DFT results

At the HSE06+SOC level, electrons in orthorhombic CaPdP2O7 in Imma shows a Seebeck coefficient at 300 K (doping 1e+18 per cm³) of -688 μV/K, a Seebeck coefficient at 300 K (doping 1e+19 per cm³) of -489 μV/K, a Seebeck coefficient at 300 K (doping 1e+20 per cm³) of -291 μV/K and a Seebeck coefficient at 300 K (doping 1e+21 per cm³) of -102 μV/K.
According to r²SCAN+rVV10, 3R-tungsten(IV) selenide has a rms displacement along one axis at 298 K (W) of 0.067 Å and a rms displacement along one axis at 298 K (Se) of 0.075 Å.
According to r2SCAN, orthorhombic CuMnSbS4 in Imma (at 600 K) has a cubic forces at classical thermal displacements percent of harmonic of 30, a four phonon percent of heat carrying phonons scattering of 12 and a tunnelling percent of conductivity of 15.
At the r2SCAN level, monoclinic lead orthoarsenate in P21/c shows a strongest infrared line of 723 cm-1, a strongest infrared line's intensity of 1376 km/mol, a total infrared intensity of 9392 km/mol and a highest polar longitudinal frequency of 881 cm-1.
According to HSE06+SOC, triclinic BaAg2SnSeS3 in P1 has a undoped carriers of each sign (600 K) of 1.4e+14 per cm³ and a undoped carriers of each sign (900 K) of 1.4e+16 per cm³.
At the HSE06+SOC level, electrons in monoclinic C12H18BaN8O10 in C2 (remark: The electrons are so heavy that they may hop rather than move in bands, which the calculation assumes) shows a Seebeck coefficient at 300 K (doping 1e+18 per cm³) of -710 μV/K, a Seebeck coefficient at 300 K (doping 1e+19 per cm³) of -512 μV/K, a Seebeck coefficient at 300 K (doping 1e+20 per cm³) of -314 μV/K and a Seebeck coefficient at 300 K (doping 1e+21 per cm³) of -124 μV/K.
At the r²SCAN+SOC level, holes in cubic CsCdCl3 in Pm-3m shows a Seebeck coefficient at 600 K (doping 1e+18 per cm³) of 717 μV/K, a Seebeck coefficient at 600 K (doping 1e+19 per cm³) of 519 μV/K, a Seebeck coefficient at 600 K (doping 1e+20 per cm³) of 321 μV/K and a Seebeck coefficient at 600 K (doping 1e+21 per cm³) of 130 μV/K.
According to r²SCAN and HSE06, tetragonal ScRuSbO6 in P42nm has a largest longitudinal e of 0.28 C/m², a largest longitudinal d of 1.7 pC/N, a largest shear d of 2.9 pC/N, a size of hydrostatic d of 1.3 pC/N, a largest longitudinal g of 12.9 mV m/N and a largest thickness coupling k2 of 0.1 %.
According to r²SCAN+rVV10, rhombohedral TlYTe2 in R-3m has a rms displacement along one axis at 298 K (Tl) of 0.151 Å, a rms displacement along one axis at 298 K (Y) of 0.101 Å and a rms displacement along one axis at 298 K (Te) of 0.102 Å.
At the r2SCAN level, tetragonal AlZrSbO6 in P42nm shows a highest polar longitudinal frequency of 808 cm-1.
According to r2SCAN, monoclinic Ga7BN8 in Cm (remark: signs depend on the cell's orientation) has a Pockels coefficient (r53) of 0.28 pm/V, a Pockels coefficient (r33) of 0.19 pm/V, a Pockels coefficient (r51) of -0.07 pm/V and a Pockels coefficient (r13) of -0.01 pm/V.
According to r²SCAN+U, tetragonal nickel(II) aluminate in P4122 has a net magnetic moment of 0.00 μB/atom.